Calculated properties

r2SCAN gives CaScZrPt2 (I-4m2) a mean net atomic charge of Ca from Bader analysis of 1.41 e, a mean net atomic charge of Sc from Bader analysis of 1.52 e, a mean net atomic charge of Zr from Bader analysis of 1.45 e and a mean net atomic charge of Pt from Bader analysis of -2.19 e.

r2SCAN predicts that tetragonal Co4Sc3Zr (P4/mmm) has a closest Sc–Co contact distance of 2.72 angstrom and a closest Zr–Co contact distance of 2.72 angstrom.

HSE06 predicts that triclinic F7Fe2Ra (P-1) has a calculated minimum direct band gap of 3.33 eV and a calculated band gap including spin-orbit coupling of 1.16 eV.

r2SCAN gives tetragonal Li4Pd3 (I4/mmm) a plasma frequency ωp of 6.77 eV, a square root of the mean-square Fermi velocity of 10.2 ×10⁵ m/s, a product of resistivity and mean free path of 11.2 ×10⁻¹⁶ Ω m², an ωp,min of 5.67 eV, a maximum plasma frequency of 7.26 eV and a resistivity–mean free path product along the best axis of 9.58 ×10⁻¹⁶ Ω m².

r2SCAN gives Mg2Zr2Rh3 (R-3m) a g(EF) of 0.51 per eV per atom.

r2SCAN predicts that tetragonal LiNbPt6 (P4/mmm) has an average Bader volume per Li atom of 3.0 Å³, an average Bader volume per Nb atom of 11.3 Å³ and an average Bader volume per Pt atom of 17.5 Å³.

r2SCAN+U+rVV10 shifted to the HSE06 gap gives monoclinic Br8Fe2Po (C2/m) a calculated onset energy in excess of the band gap Eg of 0.19 eV, a direct absorption onset at α = 10 μm⁻¹ of 2.73 eV, an optical absorption coefficient for vertical transitions at a wavelength of 589 nm of 0.00 per μm and a maximum theoretical PV efficiency for a 0.5-micrometer-thick absorber (direct absorption only) of 14.1 %.

r2SCAN gives orthorhombic Hf3Ru4Ti (Pmmm) a free-carrier plasma energy without interband screening of 4.30 eV, a minimum principal-axis bare plasma energy ħω_p,min of 4.25 eV, an energy of the lowest-lying plasmon of 12.90 eV, a percentage of solar radiation absorbed by an opaque slab of 46 %, a luminous transmittance of a 10 nm thick film of 17 % and a hyperbolic window width of 0.00 eV.

r2SCAN+rVV10 predicts that triclinic Br4CuKLi (P-1) has a hole eff. mass (6° from [01−1]) of 3.8 m0, a hole eff. mass (19° from [111]) of 7.3 m0 and a hole effective mass at 16 degrees from the crystallographic a direction of 15 m0.

r2SCAN gives cubic GeMnMoRh (F-43m) a formation energy per atom of -0.29 eV per atom.

r2SCAN gives ThZr2F12 (C2/m) a B/G ratio of 2.00, a P-wave velocity VP of 5.88 km s⁻¹, a sound velocity vT (shear mode) of 3.22 km s⁻¹, a mean sound velocity vm of 3.59 km s⁻¹, a θ_Debye of 446 K and a minimum lattice thermal conductivity κ_min of 1.2 W m-1 K-1.

r2SCAN predicts that RbSnF3 (Pmmn) has a r2SCAN gap without SOC of 3.94 eV.

r2SCAN predicts that tetragonal AgAlS4Si (I-4) has an in-plane (ab) electron effective mass of 0.41 m0 and an electron mass parallel to the c-axis of 0.52 m0.

r2SCAN gives tetragonal As2O2TiY2Zn (P-4m2) a modulus of elasticity in shear of 46.2 GPa, a Young modulus of 118 GPa, a Poisson's ratio ν of 0.27, a theoretical density of 5.69 g cm⁻³, an inverse volume compressibility of 84.7 GPa and a universal elastic anisotropy (AU) of 0.66.

r2SCAN+rVV10 predicts that orthorhombic BiCa2SbZn (Pmmn) has a Zn 3d electron count per atom (filled states) of 10, an occupied Zn 3d band center relative to the valence band maximum of -8.04 eV, a Bi 6s electron count per atom (filled states) of 1.9, an occupied Bi 6s band center relative to the valence band maximum of -11.32 eV, a Bi 6p electron count per atom (filled states) of 4.7 and an occupied Bi 6p band center relative to the valence band maximum of -2.55 eV.

r2SCAN gives monoclinic F6NbSn (C2/m) an energy above the hull (EAH) of 100 meV per atom, a cohesive energy of 4.74 eV per atom, a theoretical density of 3.62 g cm⁻³ and a heat of formation with spin-orbit effects included of -2.864 eV per atom.